compound; system; theory; remark; transition-state energy (relative to the free gas and the empty glass) [eV]; activation barrier (from the molecule's lowest state beside the bond) [eV]
amorphous Si44O66 cell representing SiOₓ at x = 1.5; reaction Si-Si + HF → Si-F + H-Si of one molecule with one Si-Si bond, at one 2.32 Å bond picked as typical, with the attacked Si bonded to 3 O and 1 Si, and the leaving Si to 2 O and 2 Si at angles of 97°, 109° and 130° to the bond; r2SCAN on r2SCAN+rVV10 geometries; "barely checked against measurements; the glass is a bond-switching model; other bonds change too; probably about 0.2 eV too low, to judge by coupled cluster on molecules; the highest of 2 saddles; leaves out any barrier to the bond's final parting; a higher saddle may lie on the way"; 1.39; 1.35